DFT results

We ran r2SCAN meta-GGA on Ni substituting for Al (next to 8 Al and 4 Ti) in TiAl2 (I41/amd) (1 in 16) and found that its substitution energy is -0.01 eV.

When molybdenum incorporated on the tantalum sublattice in Ta4V3Rh (P4/mmm) (1/16 substitution) is calculated with r2SCAN meta-GGA, the substitution energy is 0.04 eV.

We ran MACE-MPA-0 (machine-learned potential) on Zn substituting for Ag (site 6 of 7) in Pd5Ag7Sn3Sb (Pm) (1 in 14) and found that its substitution energy is -0.28 eV.

We ran PET-OMAD-S (machine-learned potential) on lead incorporated on the indium sublattice (next to 6 Cu and 6 In) in CuIn (C2/m) (1/15 substitution) and found that its substitution energy is 0.78 eV.

When boron incorporated on the tellurium sublattice in Nb5Te4 (I4/m) (1/12 substitution) is calculated with HSE06 hybrid DFT, the substitution energy is 1.29 eV.

We ran DFT (PBEsol) on Se substituting for Te (site 3 of 6) in MgHg2Te3 (P3m1) (1 in 18) and found that its substitution energy is -0.25 eV.

We ran r2SCAN meta-GGA on nickel incorporated on the palladium sublattice in Pd6Cu2B (Fm-3m) (1/24 substitution) and found that its substitution energy is 0.54 eV.

We ran HSE06 hybrid DFT on copper incorporated on the silver sublattice in MgIrAgIn (F-43m) (1/8 substitution) (remark: doubtful: it includes the strain energy of another functional's geometry) and found that its substitution energy is -0.08 eV.